Computed values

reaction Al(EtCp)Cl* → AlCl* + (EtCp)* on Al/Co-terminated CoAl(110) by harmonic transition-state theory on r2SCAN+rVV10//rev-vdW-DF2 (remark: the same calculation in rev-vdW-DF2 missed its lab check on barriers; the slab's lower magnetic state isn't used) -> log10 of the forward rate coefficient in s⁻¹ at 200 °C 5.8, log10 of the forward rate coefficient in s⁻¹ at 300 °C 7.1, log10 of the forward rate coefficient in s⁻¹ at 400 °C 8.0, common logarithm of the rate constant of the back reaction in s⁻¹ per site, at 300 °C and unit coverages 8.2
tantalum substituting for molybdenum in a free-standing 2H Janus MoSSe single layer by r2SCAN+rVV10 (remark: not checked against measurements) -> E_f(q=0), references bcc Ta and bcc Mo -0.35 eV
HfZrO4 [P-1], Mg on Zr's site, an ordered alloy, with the pure elements as reservoirs by hybrid DFT (HSE06) (remark: a hybrid suits this metal reservoir poorly; not checked against measurements) -> formation energy (EF = Eg/2) 4.72 eV, lowest-formation-energy charge state at midgap -2 e, E_form at the VBM (q = +2) 6.24 eV, E_form at the VBM (q = +1) 6.50 eV, E_form at the VBM (q = 0) 7.43 eV, E_form at the VBM (q = -2) 10.17 eV
Ni(CH3C(O)CHC(CH2)O) adspecies on the (111) surface of Ni/Si-terminated NiSi by optB88-vdW//rev-vdW-DF2 (remark: the same calculation in rev-vdW-DF2 missed its lab check) -> formation energy referenced to solid Ni and gas-phase CH4, H2O and H2 3.32 eV
A-lanthanum(III) oxide, native oxygen interstitial, in its lowest form at each charge by hybrid DFT (HSE06) (remark: not checked against measurements) -> hydrostatic strain-induced shift in formation energy for charge state q = 0 at ΔV/V = -1.5% 164 meV, hydrostatic strain-induced shift in formation energy for charge state q = 0 at ΔV/V = +1.5% -157 meV, change in defect formation energy at -2% biaxial strain in the (001) plane for charge state 0 193 meV, change in defect formation energy at +2% biaxial strain in the (001) plane for charge state 0 -202 meV, strain-induced shift in formation energy for the lowest-energy defect orientation, uniaxial stress along [100], -1% strain, q = 0 0 meV, strain-induced shift in formation energy for the lowest-energy defect orientation, uniaxial stress along [100], +1% strain, q = 0 -52 meV
alpha-germanium, complex formed by silicon at a substitutional site and the fluorine interstitial, at the measured lattice, charge +1, atom: F with 1 Si at 1.69 Å and 1 Ge at 1.99 Å, part of the defect by PBEsol ΔSCF on r2SCAN geometries (remark: such values missed their lab check, which had only other elements; one k-point can split like atoms by about 0.3 eV) -> F 1s BE shift referenced to the F_i defect with charge -1 4.47 eV
reaction Rh(acac)(CO)2* → Rh(CH3C(O)CHC(CH2)O)(CO)2* + H* on Rh(111) precovered with 6.4 CH3 per nm², 1.57 nm² cell, acac: acetylacetonate by harmonic transition-state theory on optB88-vdW//rev-vdW-DF2 (remark: the same calculation in rev-vdW-DF2 missed its lab check on clean surfaces' barriers; the barrier may be too high, as the path starts above the reactants' lowest state; may be too fast, as any rise to the separated fragments isn't counted) -> log10 of the forward rate coefficient in s⁻¹ at 200 °C -2.1, log10 of the forward rate coefficient in s⁻¹ at 300 °C 0.3, log10 of the forward rate coefficient in s⁻¹ at 400 °C 2.0, log10 of the reactive uptake coefficient at 300 °C, excluding site blocking by the layer 0.0
F⁺ fragment ion production via e⁻ + CaF2 → CaF + F⁺ + 2e⁻ in the gas phase by CCSD(T)//ωB97X-D3(BJ) (remark: not checked against measurements) -> thermochemical threshold at 0 K 23.39 eV
a vacancy of P beside a vacancy of P across the layer in free-standing monolayer phosphorene by rev-vdW-DF2 (remark: depends on the cell's size; not checked against measurements) -> binding energy Eb for neutral pair from neutral constituents (> 0 is attractive) 1.02 eV
D022 Al3Ti(112) roughened by 0.5 monolayer of its own atoms on random lattice sites, mean of 2 samples, 110 Å² surface cell by LAK + Boltzmann transport (remark: the same calculation in r2SCAN missed its lab check on pure metals) -> fraction of drift momentum lost in surface scattering, 1 - p (0 if specular) 0.887, thickness-normalized surface resistivity contribution, Δρ·t per surface, thick film, current-direction average 22.42 μΩ cm nm, thickness-normalised excess resistivity Δρ·d for one surface of a thick film, current in the [11-1] direction 26.29 μΩ cm nm, thickness-normalised excess resistivity Δρ·d for one surface of a thick film, current in the [1-10] direction 18.53 μΩ cm nm
reaction Ru(dmbd)* → Ru(CH3C(CH)C(CH2)CH3)* + H* on Ru(10-11), dmbd: 2,3-dimethylbutadiene by harmonic transition-state theory on optB88-vdW//rev-vdW-DF2 (remark: the same calculation in rev-vdW-DF2 missed its lab check on barriers) -> log10 of the forward rate coefficient in s⁻¹ at 200 °C 8.1, log10 of the forward rate coefficient in s⁻¹ at 300 °C 8.9, log10 of the forward rate coefficient in s⁻¹ at 400 °C 9.5, common logarithm of the rate constant of the back reaction in s⁻¹ per site, at 300 °C and unit coverages 5.9
the gas-phase dissociation MoSF2 → MoSF + F by CCSD(T)//ωB97X-D3(BJ) (remark: not checked against measurements; some of this molecule's thresholds have a large triples correction) -> BDE at 0 K 5.28 eV
surface reaction CH2CCCHCHC(ads) + O(ads) → CHCCCHCHC(ads) + OH(ads) on Ir(211) by r2SCAN+rVV10//rev-vdW-DF2 (remark: the same calculation in rev-vdW-DF2 missed its lab check) -> activation barrier with respect to the separately adsorbed reactants 2.10 eV
adlayer of Cp on Ni-terminated δ-Ni2Si(100) (axes b < a < c), 1.57 nm² cell by rev-vdW-DF2 (remark: not checked against measurements) -> average formation energy per adsorbate at a coverage of 4.5 nm⁻², relative to gas-phase CH4 and H2 5.53 eV
interstitial H in amorphous In-Ga-Zn oxide (In:Ga:Zn = 1:3:6), charge +1, as a hydroxyl whose O is bonded to Zn at 1.96 Å, Zn at 2.00 Å, Zn at 2.21 Å, with the next O 1.97 Å from H by DFT (r2SCAN) (remark: a learned potential made the glass; this method's wavenumbers just missed their lab check) -> harmonic ν(O-H) 3480 cm^-1, O-H bond length 0.979 Å, H Bader charge 0.60 e
Sn-doped anatase TiO2 (6 Sn replacing Ti per 8 f.u.), one quasi-random cell, stress-free, space group C2/m, the ideal anatase cell's axes a ≤ b by PBEsol on r2SCAN+rVV10 geometries (remark: not checked against measurements) -> mean Z*aa(Ti) 5.29 e, mean titanium dynamical effective charge along the b axis 5.29 e, mean cc component of the Born effective charge tensor of Ti 4.75 e, mean Z*aa(Sn) 4.36 e, mean tin dynamical effective charge along the b axis 4.36 e, mean cc component of the Born effective charge tensor of Sn 4.32 e